Computed values

[PW6B95-D3(BJ)//ωB97X-D3(BJ)] gas-phase reaction MoOF4 + CH3CH(CH3)OH → MoO(CH3CH(CH3)O)F3 + HF (remark: the same calculation in ωB97M-V missed its lab check on transition metals' reaction enthalpies): ΔH_rxn at 298 K = -17.6 kJ mol⁻¹
[ωB97M-V//ωB97X-D3(BJ)] the gas-phase abstraction Ti(CH3)Cl3 + Cl → Ti(CH2)Cl3 + HCl (remark: this method missed its lab check on transition metals' reaction enthalpies): ΔH_rxn at 298 K = -15.8 kJ mol⁻¹, reaction Gibbs free energy (T = 100 °C, p = 1 bar) = -33.6 kJ mol⁻¹, reaction Gibbs free energy (T = 200 °C, p = 1 bar) = -38.0 kJ mol⁻¹, reaction Gibbs free energy (T = 300 °C, p = 1 bar) = -42.5 kJ mol⁻¹, reaction Gibbs free energy (T = 400 °C, p = 1 bar) = -46.8 kJ mol⁻¹
[r2SCAN-D4//ωB97X-D3(BJ)] gas-phase formation of Al(CH3)Cl2 and Sn(CH3)Cl3 from Al(CH3)2Cl and SnCl4 via ligand exchange (remark: not checked against measurements): ΔH_rxn at 298 K = -88.5 kJ mol⁻¹
[CCSD(T)//PBE0-D3(BJ)] gas-phase reaction RhF3 + H2 → RhHF2 + HF (remark: not checked against measurements; the program warned about an electronic state; a large T1 diagnostic): enthalpy of reaction at 298 K = -103.5 kJ mol⁻¹
[PBE0-D3(BJ)//ωB97X-D3(BJ)] gas-phase formation of GaI3 and C2H6 from Ga(C2H5)I2 and HI by protonolysis: ΔH_rxn at 298 K = -123.5 kJ mol⁻¹
[ωB97M-V//ωB97X-D3(BJ)] the gas-phase abstraction RuH2(PF3)4 + Cl → RuH(PF3)4 + HCl (remark: this method missed its lab check on transition metals' reaction enthalpies): ΔH_rxn at 298 K = -106.0 kJ mol⁻¹, reaction Gibbs free energy (T = 100 °C, p = 1 bar) = -115.7 kJ mol⁻¹, reaction Gibbs free energy (T = 200 °C, p = 1 bar) = -118.3 kJ mol⁻¹, reaction Gibbs free energy (T = 300 °C, p = 1 bar) = -120.7 kJ mol⁻¹, reaction Gibbs free energy (T = 400 °C, p = 1 bar) = -123.1 kJ mol⁻¹
[ωB97M-V//ωB97X-D3(BJ)] ligand swap between (COD)Pt(CH3)2 and GeH4 in the gas phase, forming (COD)PtH(CH3) + GeH3CH3, cod: 1,5-cyclooctadiene (remark: not checked against measurements): ΔH_rxn at 298 K = -23.4 kJ mol⁻¹, reaction Gibbs free energy (T = 100 °C, p = 1 bar) = -33.3 kJ mol⁻¹, reaction Gibbs free energy (T = 200 °C, p = 1 bar) = -36.0 kJ mol⁻¹, reaction Gibbs free energy (T = 300 °C, p = 1 bar) = -38.7 kJ mol⁻¹, reaction Gibbs free energy (T = 400 °C, p = 1 bar) = -41.5 kJ mol⁻¹
[r2SCAN-D4//ωB97X-D3(BJ)] gas-phase formation of SiClF2CH3 and CH4 from SiClF(CH3)2 and HF by protonolysis: ΔH_rxn at 298 K = -149.5 kJ mol⁻¹
[PW6B95-D3(BJ)//ωB97X-D3(BJ)] the gas-phase protolysis SiCl(CH3)(NH2)2 + NH3 → SiCl(NH2)3 + CH4: ΔH_rxn at 298 K = -66.7 kJ mol⁻¹
[ωB97M-V//ωB97X-D3(BJ)] gas-phase silylation MnCp2 + SiH4 → Mn(SiH3)Cp + CpH (remark: not checked against measurements; a ground state's spin is unsure): ΔH_rxn at 298 K = 101.4 kJ mol⁻¹, reaction Gibbs free energy (T = 100 °C, p = 1 bar) = 88.2 kJ mol⁻¹, reaction Gibbs free energy (T = 200 °C, p = 1 bar) = 84.3 kJ mol⁻¹, reaction Gibbs free energy (T = 300 °C, p = 1 bar) = 80.5 kJ mol⁻¹, reaction Gibbs free energy (T = 400 °C, p = 1 bar) = 76.7 kJ mol⁻¹
[PBE0-D3(BJ)//ωB97X-D3(BJ)] gas-phase abstraction Rh(MeCp)(chd) + F → Rh(cyclo[C(CH2)CHCHCHCH])(chd) + HF, chd: 1,3-cyclohexadiene (remark: the same calculation in ωB97M-V missed its lab check on transition metals' reaction enthalpies): ΔH_rxn at 298 K = -181.3 kJ mol⁻¹
[PW6B95-D3(BJ)//ωB97X-D3(BJ)] gas-phase formation of NiHCl and SiHCl3 from NiCl2 and SiH2Cl2 via ligand exchange (remark: not checked against measurements): ΔH_rxn at 298 K = 55.1 kJ mol⁻¹
[ωB97M-V//ωB97X-D3(BJ)] formation of PtHCl2F(CO)2 from PtCl2(CO)2 and HF by gas-phase oxidative addition (remark: this method missed its lab check on transition metals' reaction enthalpies): ΔH_rxn at 298 K = 171.3 kJ mol⁻¹, reaction Gibbs free energy (T = 100 °C, p = 1 bar) = 220.3 kJ mol⁻¹, reaction Gibbs free energy (T = 200 °C, p = 1 bar) = 233.8 kJ mol⁻¹, reaction Gibbs free energy (T = 300 °C, p = 1 bar) = 247.2 kJ mol⁻¹, reaction Gibbs free energy (T = 400 °C, p = 1 bar) = 260.6 kJ mol⁻¹
[PW6B95-D3(BJ)//ωB97X-D3(BJ)] gas-phase oxidative addition WCp2 + SiH2Cl2 → W(SiH2Cl)Cp2Cl (remark: the same calculation in ωB97M-V missed its lab check on transition metals' reaction enthalpies; strong spin-orbit coupling is left out): ΔH_rxn at 298 K = -197.8 kJ mol⁻¹
[ωB97M-V//ωB97X-D3(BJ)] the gas-phase reaction MoOCl4 + Si(OH)3(Si(OH)3) → MoO(Si(OH)3)Cl3 + SiCl(OH)3, second reactant: a molecular model of an oxygen vacancy, which is an Si-Si bond; surface modeled: silica (remark: not checked against measurements; a species has a lower, rearranged form): ΔH_rxn at 298 K = -117.5 kJ mol⁻¹, reaction Gibbs free energy (T = 100 °C, p = 1 bar) = -121.6 kJ mol⁻¹, reaction Gibbs free energy (T = 200 °C, p = 1 bar) = -122.7 kJ mol⁻¹, reaction Gibbs free energy (T = 300 °C, p = 1 bar) = -123.8 kJ mol⁻¹, reaction Gibbs free energy (T = 400 °C, p = 1 bar) = -125.0 kJ mol⁻¹
[PBE0-D3(BJ)//ωB97X-D3(BJ)] gas-phase formation of RhH2Cl and HCl from RhHCl2 and H2 by protonolysis (remark: the same calculation in ωB97M-V missed its lab check on transition metals' reaction enthalpies): ΔH_rxn at 298 K = 22.7 kJ mol⁻¹